DFT results

step Ru(CH3)* + H* ⟶ CH4* + Ru* on the Ru(0001) slab by RPBE//rev-vdW-DF2 (remark: this method puts whole depositions too far uphill) → reaction energy relative to isolated adsorbed species, without coadsorbate interactions 0.26 eV
amorphous Si3N4 surface with 4.3 NH2 nm⁻² and 4.3 NH nm⁻², reaction N-H* + HfCp2Cl2 → N-Hf(C5H5)2Cl* + HCl (HfCp2Cl2 = dichlorobis(cyclopentadienyl)hafnium) at a full inhibitor layer of acetic acid (bound by AcOH + NH2* → C2H3O2* + NH3; 4.3 per nm²), 1.16 nm² supercell by HSE06-D3(BJ)//r2SCAN+rVV10 (remark: not checked against measurements; a spectator ligand has slipped on or left its metal; its edge-sharing tetrahedra may be unusually reactive; one patch of a glass that a learned potential made; the slab has a lower form) → energy change of reaction from isolated reactants to adsorbed products 2.63 eV
bare tungsten(110), reaction HfCp(NMe2)3 → C11H22HfN3* + H* (by C-H scission; HfCp(NMe2)3 = (cyclopentadienyl)tris(dimethylamido)hafnium) at a full inhibitor layer of acetic acid (bound by AcOH → C2H3O2* + ½ H2; 7.4 per nm²), less one molecule per cell,, 1.48 nm² supercell by rev-vdW-DF2//r2SCAN+rVV10 (remark: not checked against measurements; a product has no bond to the surface, and might desorb) → energy change of reaction from isolated reactants to adsorbed products 0.69 eV
bare molybdenum(110), reaction SiMe2(nBu)(NMe2) → C8H20NSi* + H* (by C-H scission; SiMe2(nBu)(NMe2) = butyl(dimethylamino)dimethylsilane), 1.12 nm² supercell by rev-vdW-DF2//r2SCAN+rVV10 (remark: not checked against measurements) → ΔE, separated reactants → adsorbed products, annealed surface -2.28 eV
the reaction CHCHCHC* → CHCHC* + CH* on Si-terminated HfSi(210) (axes b < c < a) by RPBE//rev-vdW-DF2 (remark: not checked against measurements) → reaction energy relative to isolated adsorbed species, without coadsorbate interactions 0.33 eV
SiH2Cl* → SiHCl* + H* step on the Si-terminated IrSi(011) slab (axes b < a < c) by optB88-vdW//rev-vdW-DF2 (remark: not checked against measurements) → reaction energy relative to isolated adsorbed species, without coadsorbate interactions -0.22 eV
Al(CH3)2Br* → Al(CH3)2* + Br* on Al/Sc-terminated Al3Sc(111) by optB88-vdW//rev-vdW-DF2 (remark: this method puts whole depositions too far uphill) → reaction energy relative to isolated adsorbed species, without coadsorbate interactions -0.20 eV
reaction Si(CH3)3(OC(CF3)(CHC(CF3)(O)))* → hfac* + Si(CH3)3* on Cu(111), hfac: hexafluoroacetylacetonate by r2SCAN+rVV10//rev-vdW-DF2 (remark: not checked against measurements) → reaction energy relative to isolated adsorbed species, without coadsorbate interactions 0.57 eV
reaction TaBr5* + AlCl2* → TaBr4* + AlBrCl2* on the Al-terminated Al3Ta(110) surface by r2SCAN+rVV10//rev-vdW-DF2 (remark: this method puts whole depositions too far uphill) → reaction energy relative to isolated adsorbed species, without coadsorbate interactions -1.51 eV
the reaction CH3N(CH)CH2* → CH3N(CH)CH* + H* on Al/Rh-terminated RhAl(110) by rev-vdW-DF2 (remark: not checked against measurements) → reaction energy relative to isolated adsorbed species, without coadsorbate interactions 0.26 eV
hydroxylated alpha-Al2O3 (0001) surface with 15.3 bridging OH groups per square nanometre, reaction O-H* + O-InMe2* → (O)2InMe* + CH4 (later ligand exchange; following O-H* + InMe3 → O-InMe2* + CH4; the grafted In is bonded to one O and one OH of the surface), 1.37 nm² surface cell by r2SCAN+rVV10 (remark: not checked against measurements) → reaction energy to the separated products -0.45 eV, surface reaction energy excluding product desorption -0.65 eV, E_des (product) 0.20 eV
the reaction MoOI3* → MoI3* + O* on Si-terminated Mo3Si(110) by rev-vdW-DF2 (remark: this method puts whole depositions too far uphill) → reaction energy relative to isolated adsorbed species, without coadsorbate interactions -0.14 eV
(2×1)-reconstructed Si(100) carrying one H on every dimer atom, etch step (*Si)SiF3 + F(g) → *Si• + SiF4(g) (F• breaking the last Si-Si back bond; once the site has reacted with 2 HF), 1.18 nm² surface cell by RPBE//r2SCAN+rVV10 (remark: not checked against measurements) → overall reaction energy, separated reactants to separated products -4.67 eV
the reaction CH3CH* → CH3C* + H* on Co/Si-terminated CoSi(100) by optB88-vdW//rev-vdW-DF2 (remark: not checked against measurements) → reaction energy relative to isolated adsorbed species, without coadsorbate interactions 0.29 eV
CH2CH* → C2H2* + H* on the Si-terminated tetragonal WSi2(112) surface by r2SCAN+rVV10//rev-vdW-DF2 (remark: not checked against measurements) → reaction energy relative to isolated adsorbed species, without coadsorbate interactions -0.13 eV
hydrogen transfer from adsorbed Ta(NH2)I to the N-terminated ε-TaN(10-11) surface to form adsorbed Ta(NH)I by rev-vdW-DF2 (remark: this method puts whole depositions too far uphill) → reaction energy relative to isolated adsorbed species, without coadsorbate interactions -1.01 eV
bond scission in HCOOH* to give HCO* and OH* on Rh(111) with a pre-existing CO adlayer of density 6.0 nm⁻², surface cell area 1.01 nm² by rev-vdW-DF2 (remark: not checked against measurements) → reaction energy relative to isolated adsorbed species, without coadsorbate interactions 0.16 eV
low-cristobalite SiO2(101) carrying 4.9 single silanol (≡Si–OH) sites per nm², etch step (*O)2ZrF2 + HF(g) + H2O(g) → (*O)ZrF3···*OH + H2O(g) (HF adding across the Zr-O back bond, with H2O as the proton's relay; once the site has reacted with 1 HF; Zr in place of the reacting Si atom; the site also has a dative bond to *OH), 1.63 nm² surface cell by HSE06-D3(BJ)//r2SCAN+rVV10 (remark: not checked against measurements) → overall reaction energy (isolated reactants to isolated products) -0.64 eV, reaction energy E_rxn (separated reactants to separated products, best of the sites sampled) -0.73 eV
C6* chain scission to CCCC* and C2* on Ir(111), chain-C6: a chain of bare carbon atoms by optB88-vdW//rev-vdW-DF2 (remark: not checked against measurements) → reaction energy relative to isolated adsorbed species, without coadsorbate interactions 0.98 eV
a-HfO2 with a surface OH coverage of 6.7 per nm², reaction O-[C4H12NSi]* + HfCpCl3 → O-Hf(C5H5)Cl2* + [C4H12NSi]Cl (HfCpCl3 = trichloro(cyclopentadienyl)hafnium) at a full inhibitor layer of bis(dimethylamino)dimethylsilane (bound by SiMe2(NMe2)2 + H* → SiC4H12N* + C2H7N; 1.7 per nm²), 1.19 nm² supercell by optB88-vdW//r2SCAN+rVV10 (remark: not checked against measurements; one patch of a glass that a learned potential made) → energy change of reaction from isolated reactants to adsorbed products 0.12 eV, overall reaction energy, separated reactants to separated products 0.30 eV
the reaction SiFN(CH3)2* → SiN(CH3)2* + F* on Ni-terminated δ-Ni2Si(100) (axes b < a < c) by RPBE//rev-vdW-DF2 (remark: not checked against measurements) → reaction energy relative to isolated adsorbed species, without coadsorbate interactions 0.69 eV
bare r-TiO2(110) (r = rutile), etch step *OH + *OH → *O + H2O(g) (H2O forming from OH and a neighbouring OH; once the site has reacted with 2 HF), 1.15 nm² surface cell by RPBE//r2SCAN+rVV10 (remark: not checked against measurements; sensitive to the slab's thickness; the initial surface may have a lower form) → reaction energy to the separated products 1.02 eV, reaction energy excluding product desorption 0.29 eV
the reaction HCO* → CO* + H* on Si-terminated TaSi2(10-12) by optB88-vdW//rev-vdW-DF2 (remark: not checked against measurements) → reaction energy relative to isolated adsorbed species, without coadsorbate interactions -0.13 eV
SiH2Cl2* → SiH2Cl* + Cl* on the Si-terminated Mo5Si3(110) surface by r2SCAN+rVV10//rev-vdW-DF2 (remark: not checked against measurements) → reaction energy relative to isolated adsorbed species, without coadsorbate interactions -0.88 eV
Si(001)-(2×1), bare except at the reaction site, reaction H* + H* → H2(g) (recombinative desorption) at neighbouring atoms of two dimers in one row (Si-H and Sn-H), 2.36 nm² surface cell by HSE06-D3(BJ)//r2SCAN+rVV10 (remark: not checked against measurements; a state with two lone dangling bonds may have a lower, spin-polarized form) → reaction energy to the separated products 1.02 eV, surface reaction energy excluding product desorption 1.18 eV
organosilicate glass (SiCOH) in porous form (methyl:Si = 2:3, cell formula Si27C18O45H54), reaction Si-CH3 + HF → Si-F + CH4 of one molecule with one Si-CH3 bond, averaged over 3 representative bonds by PBE0-D3(BJ) on r2SCAN+rVV10 geometries (remark: the same calculation in r2SCAN+rVV10 missed its lab check on reaction energies; the glass is a bond-switching model) → ΔE_rxn (vs. free molecule + empty glass, by-product removed to the gas phase, negative = favourable) -1.40 eV
the reaction CH3CH(C)NCHCNCCH* → CH3CH(C)NCHCNC* + CH* on Ni(111) by r2SCAN+rVV10//rev-vdW-DF2 (remark: not checked against measurements) → reaction energy relative to isolated adsorbed species, without coadsorbate interactions -0.18 eV